According to r2SCAN+rVV10, Ge8SSe7 (Pm) has a cell parameter a of 4.542 angstrom, a lattice constant b of 7.544 angstrom and a c-axis lattice parameter of 10.90 angstrom. At the r2SCAN level, hexagonal Ba<sub>2</sub>Mg<sub>6</sub>Sn<sub>3</sub> (10-10) (No. 189) (15.1-Å-thick slab) shows a vacuum work function of 2.99 eV. According to optB88-vdW, monoclinic ordered Ti<sub>5</sub>Ta<sub>0.5</sub>Nb<sub>0.5</sub> (No. 12) (remark: doubtful: it includes the strain energy of another functional's geometry) has a mixing enthalpy with respect to Cmmm Ti<sub>5</sub>Ta and Cmmm Ti<sub>5</sub>Nb of 0.507 meV/atom. According to r2SCAN, rhombohedral Zr<sub>2</sub>Ti<sub>2</sub>NbN<sub>5</sub> (No. 166) has an electronic density of states near the Fermi level (within about 0.4 eV) of 0.399 states/eV per atom. At the r2SCAN level, monoclinic Ca<sub>2</sub>NbN<sub>3</sub> (1 1 0) (No. 15) (10.8-Å-thick slab) shows an ionization energy of 2.47 eV. According to v2-sregTM, a neutral As-site vacancy (V<sub>As</sub>) (next to 4 B) in monoclinic InB<sub>5</sub>P<sub>3</sub>As<sub>3</sub> (No. 8) (36 atoms/cell) has an electronic density of states near the Fermi level (within about 0.4 eV) of 0.167 states/eV per atom. At the MGGAC level, a neutral H-site vacancy (V<sub>H</sub>) in rhombohedral SrAsH (No. 160) (48 atoms/cell) (remark: doubtful: the moment doesn't fit the electron count, so bands are partly filled on this k-mesh) shows a total spin magnetic moment of the cell of 0.512 μB and a maximum spin magnetic moment on a single atom of 0.164 μB. According to WC, Ga5PAs3Sb (R3m) (remark: doubtful: it includes the strain energy of another functional's geometry) has a formation energy per atom of -0.27 eV atom⁻¹. At the r2SCAN level, neutral Ni on the W site (Ni<sub>W</sub>) in orthorhombic WMoRuNi (No. 47) (32 atoms/cell) shows an electronic density of states near the Fermi level (within about 0.4 eV) of 0.677 states/eV per atom. According to LDA, a Li dopant on a Mg site (Li<sub>Mg</sub>) in monoclinic MgGa<sub>2</sub>Se<sub>2</sub>Te<sub>2</sub> (No. 5) (1/5 substitution) (remark: doubtful) has a total spin magnetic moment of the cell of 0.001 μB and a maximum spin magnetic moment on a single atom of 0.000 μB. According to optB86b-vdW, the (10-10) surface of InTeS2 (R-3m) (5.4 Å film) (remark: doubtful) has an electronic density of states near the Fermi level (within about 0.2 eV) of 0.458 states/eV per atom. At the LDA level, La3InGa (Fmmm) shows a computed energy gap of 0.00 eV. According to r2SCAN+rVV10, the (100) surface of Rb2NiSb2 (Cmcm) (7.3 Å film) has a surface energy of 0.28 J/m^2. At the BEEF-vdW level, hexagonal ScPtNiGa (11-20) (No. 187) (8.3-Å-thick slab) shows a vacuum work function of 4.45 eV. At the HSE06 level, a (100) film of manganese aluminum (approximately 8 Å thick, indexed in the ordered unit cell, with In on the outermost Al sites) shows a magnetization M of 1.77 Bohr magnetons per atom. At the PBEsol level, tetragonal IrPt (1 0 0) (No. 129) (5.5-Å-thick slab) shows a surface energy of 2.54 J/m^2.